{"compound": "CaBeAsH", "space_group": "P3m1", "method": "SevenNet-0 (machine-learned potential)", "formation energy from the elements [eV/atom]": -0.76}
{"compound": "AgZnSbSe2", "space_group": "P21/m", "method": "PBEsol", "formation energy from the elements [eV/atom]": -0.01}
{"compound": "AuCo2Sn2", "space_group": "Pmma", "method": "r²SCAN", "remark": "doubtful: it includes the strain energy of another functional's geometry", "formation energy from the elements [eV/atom]": 0.04}
{"compound": "Ag8Ge", "space_group": "I4/mmm", "method": "r²SCAN", "formation energy from the elements [eV/atom]": 0.06}
{"compound": "Rb2LiNF6", "space_group": "Fm-3m", "method": "r²SCAN+rVV10", "formation energy from the elements [eV/atom]": -1.77}
{"compound": "CsTl2OCl", "space_group": "P4/mbm", "method": "HSE06", "remark": "doubtful: it includes the strain energy of another functional's geometry", "formation energy from the elements [eV/atom]": -0.88}
{"compound": "Mg2TiGeO6", "space_group": "C2/m", "method": "r²SCAN", "formation energy from the elements [eV/atom]": -2.71}
{"compound": "Hg6S2SeTe3", "space_group": "P3m1", "method": "r²SCAN", "remark": "doubtful", "formation energy from the elements [eV/atom]": -0.17}